Calculated properties

WSSe (Pnma), sheet, 3 layers by r²SCAN+D3(BJ) → nearest-neighbor distance averaged over all atoms 2.443 Å, height difference Δz between the highest and lowest atoms 16.34 Å, average interlayer spacing 6.454 Å